Calculated properties

## bare amorphous Al2O3, surface Al atom (bonded to 3 O, and to F of the adsorbate; 0.6 Å below the adsorbate-free surface's top heavy atom) beside reacted HF (split into F (on Al) and H (on O)), coverage 0.90 per nm²
r2SCAN on r2SCAN+rVV10 geometries results
remark: one small patch, and a learned potential made the glass; other products may be lower
Bader charge on Al in the ground state: 2.49 e
Bader charge on core-ionised Al, counting the hole's positive charge: 3.00 e